DFT results

RPBE gives RbLiPb2Cl6 [P4/mmm, tetragonal] (P = 3 GPa) a hole eff. mass (directional harmonic avg.) of 0.234 mₑ.
PBE+D3(BJ) predicts that CaInNH2 [P-6m2, hexagonal] has a hole eff. mass (directional harmonic avg.) of 1.784 mₑ.
GGA-PBE gives a sheet of MgCl2 a hole eff. mass (directional harmonic avg.) of 1.015 mₑ and an average in-plane Young's modulus of the sheet of 36.44 N/m.
r2SCAN+rVV10 predicts that SnBr2 [Pnma] (on the lattice of SnCl2) (remark: doubtful) has a hole eff. mass (directional harmonic avg.) of 1.041 mₑ.
GGA-PBEsol predicts that Mg2HgSeTe2 [P3m1, trigonal] has a hole eff. mass (directional harmonic avg.) of 0.170 mₑ.
mBJ predicts that GeSiO4 [P2] (-1.5% uniaxial strain along [001]) (remark: doubtful) has a hole eff. mass (directional harmonic avg.) of 5.464 mₑ.
vdW-DF-cx gives Zr3Si3N8 [R-3m, rhombohedral] a hole eff. mass (directional harmonic avg.) of 0.623 mₑ.
GGA-PBE predicts that Pb3HfTi2O9 [Pmm2] (remark: doubtful) has a hole eff. mass (directional harmonic avg.) of 0.555 mₑ.
LDA predicts that a two-dimensional structure of calcium chloride (-3% in-plane uniaxial strain perpendicular to the shortest lattice vector) (remark: doubtful) has a hole eff. mass (directional harmonic avg.) of 3.078 mₑ.
GGA-PBEsol gives Zn6Te5Se [P31m] a hole eff. mass (directional harmonic avg.) of 0.223 mₑ.
GGA-PBEsol gives RbAgO [I4/mmm, tetragonal] ((100) in-plane biaxial strain of -1%) (remark: doubtful) a hole eff. mass (directional harmonic avg.) of 3.570 mₑ.
GGA-PBEsol gives silicon dioxide [P6_222, hexagonal] (uniaxial [0001] strain of +1%) (remark: doubtful) a hole eff. mass (directional harmonic avg.) of 2.896 mₑ.
GGA-PBE predicts that ScAlN2 [R-3m, rhombohedral] (+2% biaxial strain in (0001), no Poisson relaxation) has a hole eff. mass (directional harmonic avg.) of 0.453 mₑ, an elastic strain energy of 13.41 meV atom⁻¹ and a direction-averaged in-plane stress σip (positive for tension) of 10.20 GPa.
LDA predicts that GeSi3 [P3m1, trigonal] ((0001) in-plane biaxial strain of -1.5%) (remark: doubtful: the gap is so narrow that the bands may be inverted) has a hole eff. mass (directional harmonic avg.) of 0.217 mₑ.
GGA-PBE predicts that KScTi2O6 [Amm2, orthorhombic] (cell parameters taken from KScZr2O6) has a hole eff. mass (directional harmonic avg.) of 1.857 mₑ.
r²SCAN gives spinel Y2CdS4 [Fd-3m] (+3% biaxial strain in the (001) plane) a hole eff. mass (directional harmonic avg.) of 0.620 mₑ, an elastic strain energy of 10.48 meV atom⁻¹ and a direction-averaged in-plane stress σip (positive for tension) of 2.185 GPa.
GGA-PBEsol predicts that Sc2AsPO8 [I-4m2, tetragonal] has a hole eff. mass (directional harmonic avg.) of 3.052 mₑ.
GGA-PBE gives Ba2SrTi3O9 [Amm2, orthorhombic] (-1.5% biaxial strain in (001), no Poisson relaxation) a hole eff. mass (directional harmonic avg.) of 1.109 mₑ.
GGA-PBEsol gives olivine LiCdPO4 (uniaxial [100] strain of -1.5%) (remark: doubtful) a hole eff. mass (directional harmonic avg.) of 2.401 mₑ.
LDA predicts that Sc3InN4 [Cmmm] (+2% uniaxial strain along [001], other dimensions held) has a hole eff. mass (directional harmonic avg.) of 0.395 mₑ.
r2SCAN+rVV10 gives W2MoS6 [P3m1, trigonal] a hole eff. mass (directional harmonic avg.) of 0.700 mₑ.
mBJ predicts that Pb2HfZrO6 [P4/mmm, tetragonal] (remark: doubtful) has a hole eff. mass (directional harmonic avg.) of 0.611 mₑ.
LDA gives InPS4 [I-4, tetragonal] (+3% [100] uniaxial strain, lateral dimensions fixed) a hole eff. mass (directional harmonic avg.) of 0.964 mₑ.
GGA-PBEsol gives Hf2SnGeO8 [Cmmm, orthorhombic] a hole eff. mass (directional harmonic avg.) of 1.721 mₑ.
LDA+SOC predicts that Li2ZrTeO6 [R3] has a hole eff. mass (directional harmonic avg.) of 2.328 mₑ.
r²SCAN predicts that Ga4Br7 [R-3m] (+1.5% biaxial strain in the (0001) plane, other dimensions held) has a hole eff. mass (directional harmonic avg.) of 2.851 mₑ, an elastic strain energy of 1.102 meV atom⁻¹ and a direction-averaged in-plane stress σip (positive for tension) of 0.469 GPa.
GGA-PBE gives W3MoO12 [P4] (remark: doubtful) a hole eff. mass (directional harmonic avg.) of 1.758 mₑ.
GGA-PBE gives a two-dimensional structure of platinum diselenide (cell parameters taken from HfSe2) a hole eff. mass (directional harmonic avg.) of 0.815 mₑ.
PW91 gives thallium tetrafluoroaluminate [I4/mcm, tetragonal] ((110) in-plane biaxial strain of +1.5%) a hole eff. mass (directional harmonic avg.) of 1.323 mₑ.
SCAN predicts that MgAl2SnO6 [R32, rhombohedral] (P = 12 GPa) has a hole eff. mass (directional harmonic avg.) of 0.752 mₑ.
GGA-PBEsol gives Ge2ZrTiO6 [Pmm2, orthorhombic] (remark: doubtful) a hole eff. mass (directional harmonic avg.) of 0.633 mₑ.
r²SCAN gives tetragonal lanthanum vanadate [I4_1/amd, tetragonal] ((100) in-plane biaxial strain of +3%) (remark: doubtful) a hole eff. mass (directional harmonic avg.) of 1.541 mₑ.